Computed values

gas-phase dissociative electron attachment e⁻ + Rh(dmae) → Rh + dmae⁻, dmae: 2-dimethylaminoethoxo; r²SCAN-D4//ωB97X-D3(BJ) (remark: not checked against measurements; a ground state's spin is unsure; an atom's spin-orbit lowering may be too small); thermochemical threshold energy at 0 K 1.56 eV
an O vacancy with added N near the interface of amorphous Al2O3 on amorphous In3GaZn2O8, 2.6 Å into the amorphous In3GaZn2O8 from interface 1; HSE06 (remark: one site in one model; a metastable level; this method missed its lab check); transition level above valence band of amorphous In3GaZn2O8 (+1/0) 1.06 eV
clean W(110), ordered monolayer of the alcohol C12H26O (R-OH → RO* + ½ H2, R = dodecyl), 4.04 molecules/nm², 2 per cell; rev-vdW-DF2 (remark: this kind of calculation missed its lab check); monolayer thickness (from the uncoated surface's top atom to the molecules', not counting H) 12.6 Å
tetragonal (P42/nmc) Hf0.5Zr0.5O2 with C on 6.25% of the cation sites, stress-free, one quasi-random Hf15Zr15C2O64 cell; r2SCAN (remark: the same calculation in r2SCAN+rVV10 missed its lab check; the tetragonal cell is distorted, and is tetragonal only on average); energy relative to the polar Pca21 phase 15.0 meV per formula unit